{"compound": "tetragonal TiSrO₃", "space_group": "I4/mcm, no. 140", "system": "titanium-site cobalt (Co_{Ti}), charge -2, spin 3/2, about Ci symmetry, nucleus: Co with 6 O at 2.05 Å, part of the defect and with the most spin", "method": "HSE06", "remark": "transition-metal guests' couplings missed their lab check; some of the distortion may be the host's own; the orbital term is left out, and may be large", "principal ⁵⁹Co hyperfine value (smallest in size) [MHz]": -109, "principal ⁵⁹Co hyperfine value (middle in size) [MHz]": -182, "principal ⁵⁹Co hyperfine value (largest in size) [MHz]": -219, "core-polarization part of the isotropic ⁵⁹Co hyperfine coupling [MHz]": -233}